DFT results

* Hf segregated at the Σ9 (221)[1-10] symmetric tilt grain boundary in fcc Cu, 1 solute atom per 0.77 nm²: DFT-PBEsol (remark: only its sign in r2SCAN was checked against measurements) solute-induced change in the work of separation per solute atom in the Rice-Wang model, lowest-energy site on either fracture surface (negative = embrittling) 0.24 eV